| compound | symmetry | functional | volume-normalized absorption cross section of a small nanosphere in water (400–700 nm) [μm²/μm³] | volume-normalized absorption cross section of a small nanosphere in water (700–1350 nm) [μm²/μm³] |
|---|---|---|---|---|
| Sm₃TiSb₅ | P6₃/mcm | r2SCAN+rVV10 | 13 | 4.4 |
| Rh₂Pt₃Cu | P4/mmm | DFT-r2SCAN | 10 | 2.0 |